Simulation summary

r2SCAN with spin–orbit coupling run on Rb2LaYTe4 in P2/m, no. 10 finished: VB spin splitting = 0.00 meV, valence-band spin-splitting coefficient α = 0.00 eV Å, spin-orbit-induced spin splitting in the conduction band = 0.00 meV, conduction-band spin-splitting constant α = 0.00 eV Å
r2SCAN with spin–orbit coupling run on C24H20Cd2Cl2N12O2 in P-1, no. 2 finished: VB spin splitting = 0.00 meV, valence-band spin-splitting coefficient α = 0.00 eV Å, spin-orbit-induced spin splitting in the conduction band = 0.00 meV, conduction-band spin-splitting constant α = 0.00 eV Å
r2SCAN with spin–orbit coupling run on RbZnIn2Br5 in I4/mcm finished: VB spin splitting = 0.00 meV, valence-band spin-splitting coefficient α = 0.00 eV Å, spin-orbit-induced spin splitting in the conduction band = 0.00 meV, conduction-band spin-splitting constant α = 0.00 eV Å
r2SCAN with spin–orbit coupling run on Li2ZnGeF6 in R3, no. 146 finished: VB spin splitting = 2 meV, spin-orbit-induced spin splitting in the conduction band = 0.00 meV
r2SCAN with spin–orbit coupling run on SrTi(AsO4)2 in P-3 finished: VB spin splitting = 0.00 meV, valence-band spin-splitting coefficient α = 0.00 eV Å, spin-orbit-induced spin splitting in the conduction band = 0.00 meV, conduction-band spin-splitting constant α = 0.00 eV Å
r2SCAN with spin–orbit coupling run on TlZnRhF6 in Imma, no. 74 finished: VB spin splitting = 0.00 meV, valence-band spin-splitting coefficient α = 0.00 eV Å, spin-orbit-induced spin splitting in the conduction band = 0.00 meV, conduction-band spin-splitting constant α = 0.00 eV Å
r2SCAN with spin–orbit coupling run on C12H16O2 in P-1, no. 2 finished: VB spin splitting = 0.00 meV, valence-band spin-splitting coefficient α = 0.00 eV Å, spin-orbit-induced spin splitting in the conduction band = 0.00 meV, conduction-band spin-splitting constant α = 0.00 eV Å
r2SCAN with spin–orbit coupling run on CsK2SbF6 in R3 finished: VB spin splitting = 2 meV, spin-orbit-induced spin splitting in the conduction band = 0.00 meV
r2SCAN with spin–orbit coupling run on Ba2Bi2Si4O13 in C2/c, no. 15 finished: VB spin splitting = 0.00 meV, valence-band spin-splitting coefficient α = 0.00 eV Å, spin-orbit-induced spin splitting in the conduction band = 0.00 meV, conduction-band spin-splitting constant α = 0.00 eV Å
r2SCAN with spin–orbit coupling run on CsGaAl2Cl8 in R-3, no. 148 finished: VB spin splitting = 0.00 meV, valence-band spin-splitting coefficient α = 0.00 eV Å, spin-orbit-induced spin splitting in the conduction band = 0.00 meV, conduction-band spin-splitting constant α = 0.00 eV Å
r2SCAN with spin–orbit coupling run on K2AgAlH6 in I4/mmm, no. 139 finished: VB spin splitting = 0.00 meV, valence-band spin-splitting coefficient α = 0.00 eV Å, spin-orbit-induced spin splitting in the conduction band = 0.00 meV, conduction-band spin-splitting constant α = 0.00 eV Å
r2SCAN with spin–orbit coupling run on TaBr5 in C2/m, no. 12 finished: VB spin splitting = 0.00 meV, valence-band spin-splitting coefficient α = 0.00 eV Å, spin-orbit-induced spin splitting in the conduction band = 0.00 meV, conduction-band spin-splitting constant α = 0.00 eV Å
r2SCAN with spin–orbit coupling run on K2CdGeSe4 in I-42m, no. 121 finished: VB spin splitting = 0.00 meV, spin-orbit-induced spin splitting in the conduction band = 0.00 meV
r2SCAN with spin–orbit coupling run on LiBa2AgO4 in P4/mmm finished: VB spin splitting = 0.00 meV, valence-band spin-splitting coefficient α = 0.00 eV Å, spin-orbit-induced spin splitting in the conduction band = 0.00 meV, conduction-band spin-splitting constant α = 0.00 eV Å
r2SCAN with spin–orbit coupling run on Sr2SiO4 in P21/m, no. 11 finished: VB spin splitting = 0.00 meV, valence-band spin-splitting coefficient α = 0.00 eV Å, spin-orbit-induced spin splitting in the conduction band = 0.00 meV, conduction-band spin-splitting constant α = 0.00 eV Å
r2SCAN with spin–orbit coupling run on Ca2P2Se6 in P21/c, no. 14 finished: VB spin splitting = 0.00 meV, valence-band spin-splitting coefficient α = 0.00 eV Å, spin-orbit-induced spin splitting in the conduction band = 0.00 meV, conduction-band spin-splitting constant α = 0.00 eV Å
r2SCAN with spin–orbit coupling run on Tl3NpO6 in Fm-3m, no. 225 finished: VB spin splitting = 0.00 meV, valence-band spin-splitting coefficient α = 0.00 eV Å, spin-orbit-induced spin splitting in the conduction band = 0.00 meV, conduction-band spin-splitting constant α = 0.00 eV Å
r2SCAN with spin–orbit coupling run on TlBeGaBr4 in P21/m finished: VB spin splitting = 0.00 meV, valence-band spin-splitting coefficient α = 0.00 eV Å, spin-orbit-induced spin splitting in the conduction band = 0.00 meV, conduction-band spin-splitting constant α = 0.00 eV Å
r2SCAN with spin–orbit coupling run on CsMgI3 in P63/mmc finished: VB spin splitting = 0.00 meV, valence-band spin-splitting coefficient α = 0.00 eV Å, spin-orbit-induced spin splitting in the conduction band = 0.00 meV, conduction-band spin-splitting constant α = 0.00 eV Å
r2SCAN with spin–orbit coupling run on RbAgHfTe3 in P21/m, no. 11 finished: VB spin splitting = 0.00 meV, valence-band spin-splitting coefficient α = 0.00 eV Å, spin-orbit-induced spin splitting in the conduction band = 0.00 meV, conduction-band spin-splitting constant α = 0.00 eV Å
r2SCAN with spin–orbit coupling run on RbLi2YCl6 in R-3, no. 148 finished: VB spin splitting = 0.00 meV, valence-band spin-splitting coefficient α = 0.00 eV Å, spin-orbit-induced spin splitting in the conduction band = 0.00 meV, conduction-band spin-splitting constant α = 0.00 eV Å
r2SCAN with spin–orbit coupling run on Cs2Rb2BeSb2 in R-3m, no. 166 finished: VB spin splitting = 0.00 meV, valence-band spin-splitting coefficient α = 0.00 eV Å, spin-orbit-induced spin splitting in the conduction band = 0.00 meV, conduction-band spin-splitting constant α = 0.00 eV Å
r2SCAN with spin–orbit coupling run on CsMgGaBr4 in P21/m, no. 11 finished: VB spin splitting = 0.00 meV, valence-band spin-splitting coefficient α = 0.00 eV Å, spin-orbit-induced spin splitting in the conduction band = 0.00 meV, conduction-band spin-splitting constant α = 0.00 eV Å
r2SCAN with spin–orbit coupling run on ZnSeBr in P2/m, no. 10 finished: VB spin splitting = 0.00 meV, valence-band spin-splitting coefficient α = 0.00 eV Å, spin-orbit-induced spin splitting in the conduction band = 0.00 meV, conduction-band spin-splitting constant α = 0.00 eV Å